Calculated properties

Crystal, Symmetry, Case, Theory, Remark, Result
alpha-aluminum(III) oxide, -, "pair made of carbon incorporated on the oxygen sublattice and carbon incorporated on the oxygen sublattice (C(O)–C(O)), defect charge +1, C1 point symmetry", HSE06 at r2SCAN's lattice, -, bond length C-C (at the defect) 1.321 Å
diplatinum silicide, I4/mmm, "free-standing [100] nanowire (d = 0.77 nm), wire stoichiometry Pt8Si4, 12 atoms in the 1D unit cell", r2SCAN, -, share of the bulk's bonds lost in the ideal cut (bonds of up to 2.97 Å) 29 %; share of undercoordinated atoms in the ideal cut 75 %
gas-phase abstraction Co(acac)2 + O → Co(CH3C(O)CHC(CH2)O)(acac) + OH, -, acac: acetylacetonate, ωB97X-D3(BJ), -, C-H distance (reacting bond in the first reactant) 1.10 Å; C-H Mayer bond order (reacting bond in the first reactant) 0.95; Hirshfeld charge on the Co in the first reactant 0.43 e; Hirshfeld charge on the C at the reaction site in the first reactant -0.12 e
ferroelectric orthorhombic (Pca2_1) Hf0.5Zr0.5O2(111) sandwiched between short-circuited Rh(111) electrodes, -, "6 cation planes thick, ordered alloy, fcc Rh strained to fit the film, abrupt single-domain model, polarization counted from cubic fluorite, with 1/2 O removed for each outermost cation at its top interface, polarized away from the top interface", r2SCAN+rVV10, not checked against measurements, out-of-plane electric field in the film (negative if it opposes the polarization) 2.4 MV/cm
"SiH2I2* → SiH2I* + I* reaction on Ni-precovered (22.9 Ni/nm²), Ni-terminated δ-Ni2Si(100) with axes b < a < c", -, A = 1.05 nm², harmonic transition-state theory on rev-vdW-DF2, this method missed its lab check on clean surfaces' barriers; it may split as it lands; the saddle is mainly another motion than the bond's breaking; further bonds break past the saddle, log10 of the forward rate constant in s⁻¹ (200 °C) 12.3; log10 of the forward rate constant in s⁻¹ (300 °C) 12.4; log10 of the forward rate constant in s⁻¹ (400 °C) 12.4
"P42/nmc HfO2 containing 6.25 cation% Y, 3.12 cation% Ce and compensating vacancies on 1.56% of O sites", -, "stress-free, Hf29Y2CeO63 SQS supercell, one configuration", HSE06, "not checked against measurements; the tetragonal cell is distorted, and is tetragonal only on average", shortest edge of the pseudocubic cell 5.108 Å; middle edge of the pseudocubic cell 5.112 Å; longest edge of the pseudocubic cell 5.175 Å
Mo, Im-3m, "randomly placed W atoms on Mo sites, 25.0 per 100 lattice sites", PBEsol, -, "root-mean-square displacement of the atoms from their lattice sites 0.00 Å; largest principal strain against the perfect crystal at equal volume (in any cell, uncertain by up to 2 points) 0.2 %"
a-Ga-Zn-O (cation ratio Ga:Zn = 1:1), -, "O atom (bonded to 3 Ga at 1.83 to 1.90 Å), pristine, quenched model 6", r2SCAN with semicore states, such values missed their lab check; a learned potential made the glass, quadrupole coupling C_Q of ¹⁷O 5.61 MHz
Ta2O5 (amorphous), -, "reaction Ta-O + HBr → Ta-Br + H-O of one molecule with one Ta-O bond, for one 1.89 Å Ta–O bond chosen for its low-energy transition state, attacked Ta coordinated by 5 O, leaving O by 2 Ta, Ta–O–Ta angle 160°", PBE0-D3(BJ) on r2SCAN+rVV10 geometries, the same calculation in r2SCAN+rVV10 missed its lab check on reaction energies; a learned potential made the glass; the search is unsure in glasses with a metal; the molecule splits at another bond first; the attacked bond doesn't fully break, "reaction energy (from the free gas and the empty glass, negative if favourable) 0.17 eV"
gaseous OMCTS, -, name: octamethylcyclotetrasiloxane, G0W0@ωB97X-D3(BJ)//ωB97X-D3(BJ), -, "binding energy of occupied level 7 (counted from the highest, with levels of like energy grouped) 12.8 eV; binding energy of occupied level 8 (counted from the highest, with levels of like energy grouped) 13.1 eV; binding energy of occupied level 9 (counted from the highest, with levels of like energy grouped) 13.2 eV; binding energy of occupied level 10 (counted from the highest, with levels of like energy grouped) 13.8 eV; binding energy of occupied level 11 (counted from the highest, with levels of like energy grouped) 14.1 eV; binding energy of occupied level 12 (counted from the highest, with levels of like energy grouped) 14.4 eV"
O-vacancy defect near the interface of an amorphous La2O3 film on amorphous HfO2, -, "z = 5.7 Å into a-La2O3 (z = 0 at interface 1), bonding neighbors: 4 La", TASK, one site in one model; a metastable level in HSE06; the glass itself may hold the carrier; not converged with the cell's size; the same calculation in HSE06 missed its lab check, transition level above valence band of amorphous La2O3 (0/-1) 3.86 eV
"scandium-doped HfO2 in the polar Pca2_1 phase, Sc on 6.25% of cation sites with compensating V_O on 1.56% of O sites", -, "epitaxially strained to the (001) plane of the polar phase at -1% biaxial strain, in its own lowest-energy orientation, single Hf30Sc2O63 SQS", r2SCAN+rVV10, -, volume per cation site 32.68 Å³; mean in-plane stress (positive if tensile) -4.9 GPa
rhombohedral barium metatitanate, -, zinc in an interstitial position (Zn(i)), DD-RSH-CAM, a lower state may be missing; this method missed its lab check on levels, emission width at 300 K (hole capture at charge +1) 0.76 eV
gaseous XeF, -, name: xenon monofluoride, binary-encounter-Bethe (BEB) theory on G0W0 levels//ωB97X-D3(BJ), not checked against measurements, total electron-impact ionization cross section at 15 eV 0.562 Å²; total electron-impact ionization cross section at 20 eV 1.97 Å²; total electron-impact ionization cross section at 30 eV 3.90 Å²; total electron-impact ionization cross section at 50 eV 5.56 Å²; total electron-impact ionization cross section at 70 eV 5.97 Å²; total electron-impact ionization cross section at 100 eV 5.89 Å²
the aqueous cleavage of the Si-O bond of SiF3-OHf(OH)3 (a cluster model of a silicate of Hf) by water, -, "3 further explicit waters, in pure water, associative path", ωB97M-V/C-PCM//B3LYP-D4, "this method missed its lab check; the metal has fewer neighbors than in many solids, so may react far more easily than its film; the metal may hold too few waters; forms with a further bridge, which can be much lower, were left out", "Gibbs energy barrier at 25 °C (largest rise from the reactants or any minimum reached first) 50.5 kJ/mol; log10 of the Eyring rate per bond in s⁻¹ (25 °C, in pure water) 4.0"
elemental silicon-I, -, "pair made of substitutional bismuth and substitutional gold (Bi(Si)–Au(Si)), charge +1, spin 3/2, about C3v symmetry, nucleus: Si with 4 Si at 2.34 to 2.36 Å, 6.4 Å from the atom with the most spin, mean of 3 alike", DD-PBE0 on HSE06 geometries, the ground state is unsure; the isotropic part lacks core polarization, isotropic ²⁹Si hyperfine coupling a -1.51 MHz; axial ²⁹Si hyperfine coupling b (A∥ = a + 2b) -1.24 MHz
a-Ga2O3, -, "Ga atom (bonded to 6 O at 1.87 to 2.22 Å), pristine, quenched model 8", r2SCAN with semicore states, such values missed their lab check; a learned potential made the glass, quadrupole coupling C_Q of ⁷¹Ga 9.9 MHz
Ge in place of Al at the Σ = 5 (310) symmetric tilt grain boundary (tilt axis [001]) in θ-CuAl2, -, solute coverage of one atom per 0.91 nm², r2SCAN, not checked against measurements, Rice-Wang change in the work of separation per solute atom (negative if embrittling) (solute at its most stable site on either fracture surface) -0.59 eV; change in the work of separation per area (solute at its most stable site on either fracture surface) -0.10 J/m²; free-surface segregation energy from a substitutional site in bulk CuAl2 (negative if bound) (solute at its most stable site on either fracture surface) -0.76 eV
W5Si3, I4/mcm, "W5Si3-type structure, in tension along [100], other stresses relaxed", r2SCAN, -, stiffness of the softest long-wavelength acoustic wave (at 15% tensile strain) 25.6 GPa
gas-phase reaction Ru(C6H6) + Si(OH)4 → RuH(OSi(OH)3)(C6H6), -, "second reactant: a molecular model of a silanol, in a model with no Si-H; surface modeled: silica", ωB97X-D3(BJ), "the new group bends back onto the metal, which a surface may not allow", Ru-O Mayer bond order (new bond in the product) 0.50
reaction Hf(N(CH3)2)4* → Hf(CH3NCH2)(N(CH3)2)3* + H* on Si-terminated HfSi(210) (axes b < c < a), -, -, rev-vdW-DF2, this method puts whole depositions too far uphill, reaction energy (each species adsorbed separately) -0.20 eV
"chlorinated m-HfO2(-111), Cl areal density 9.2 × 10¹⁴ cm⁻²", -, "ligand transfer Cl* + Zn(C2H5)2 → C2H5* + ZnCl(C2H5), which hands C2H5 to a top Hf atom (originally bonded to 4 O and 3 Cl), cell area 1.31 nm²", HSE06-D3(BJ)//r2SCAN+rVV10, not checked against measurements; a far lower form of the product probably exists; includes the strain of a crowded layer; the product has a lower form, reaction energy (from the separated reactants to the separated products) 0.87 eV
an extra Ag atom in porous organosilicate glass (SiCOH) with two methyl groups to three Si, -, "charge 0, mean over cells", PBEsol on r2SCAN geometries, not checked against measurements; the glass is a bond-switching model, barrier to migrate 10 Å from its lowest site 0.08 eV
amorphous In-Ga-Zn oxide (In:Ga:Zn = 4:2:3), -, "Ga atom (with a share of the trapped electrons; neighbours O at 1.84, 1.91 and 2.11 Å; nearest metal Zn at 2.46 Å; 1.49 Å from the defect) at an O vacancy with one H 2.2 Å away (charge -1; as H on metal; the missing O was bonded to 1 In, 1 Ga and 2 Zn; the metals nearest to the vacant site are Zn at 1.4 Å, Ga at 1.5 Å, Zn at 2.0 Å, In at 2.4 Å and Zn at 3.4 Å)", LAK on r2SCAN geometries, "such values missed their lab check; a learned potential made the glass; it may ionize in a larger cell; metals trap two of the electrons, and in HSE06 such forms are almost never as stable as charge +1", quadrupole coupling C_Q of ⁷¹Ga 33.9 MHz; field-gradient asymmetry η 0.88